{"formula": "CdFr2Te2", "sg": "Ibam", "xc": "GGA-PBEsol", "static dielectric constant": 9}
{"formula": "AlIn2N3", "sg": "I-4m2", "case": "-0.75% (001) biaxial strain", "xc": "evGW0@PBEsol", "computed band gap [eV]": 1.2}